Computed values

Compound  Space group  Theory  Result
trigonal CuCoCrF6  P-31c  r²SCAN+U  second-order elastic constant C11 131 GPa; second-order elastic constant C12 81.5 GPa; second-order elastic constant C13 54.0 GPa; second-order elastic constant C33 69.8 GPa; second-order elastic constant C44 10.8 GPa; second-order elastic constant C15 -3.6 GPa
monoclinic Ir3Te4Se2  C2/m  DFT (r2SCAN)  second-order elastic constant C44 56.1 GPa; second-order elastic constant C55 68.6 GPa; second-order elastic constant C66 52.3 GPa; second-order elastic constant C15 -18.0 GPa; second-order elastic constant C25 6.1 GPa; second-order elastic constant C35 -5.7 GPa